Q: What does HSE06 give for the C_O defect in ordered Hf₀.₅Zr₀.₅O₂ in Pc (O position, neighbour shell 2 Hf + 2 Zr averaging 2.19 Å, spin moment 0 μB at q = +2, 1 μB at q = +1, metastable at q = +1) (remark: it has rearranged away from the named sites; one charge is never the lowest (negative U))?
A: The total mass-weighted distortion ΔQ (+2/+1) is 3.25 amu^½ Å and the ΔR_max between charge states +2 and +1 is 0.21 Å.

Task: estimate the HSE06 result for the Ta_Ga defect in beta-gallium sesquioxide in C2/m (Ga sublattice position coordinated by 6 O atoms, mean separation 2.00 Å, total spin magnetization 0 μB (charge state +2), 1 μB (charge state +1)).
Answer: total mass-weighted distortion ΔQ (+2/+1) 1.83 amu^½ Å and ΔR_max between charge states +2 and +1 0.14 Å